First-principles data

Formula; Space group; Functional; Result
CaY3Pt4; I4/mmm, #139; r2SCAN meta-GGA; "ε2 at 0.5 eV excluding the intraband (Drude) term 16; ε2 at 0.75 eV excluding the intraband (Drude) term 5.0; ε2 at 1 eV excluding the intraband (Drude) term 3.1; ε2 at 1.25 eV excluding the intraband (Drude) term 7.6; ε2 at 1.5 eV excluding the intraband (Drude) term 14; ε2 at 2 eV excluding the intraband (Drude) term 12"
Pd4Pt; I4/m, #87; r2SCAN meta-GGA; "average palladium spin moment with its induced spin polarisation included 0.40 μ_B; average platinum spin moment with its induced spin polarisation included 0.56 μ_B"
Ti6NiAl2; P-62m, #189; r2SCAN meta-GGA; "average partial charge on titanium by Bader partitioning 0.89 e; average partial charge on nickel by Bader partitioning -2.19 e; average partial charge on aluminum by Bader partitioning -1.56 e"
half-Heusler ScNiSb; -; r2SCAN meta-GGA; "Ni–Sb nearest-neighbor distance 2.63 Å; Sc–Ni nearest-neighbor distance 2.63 Å"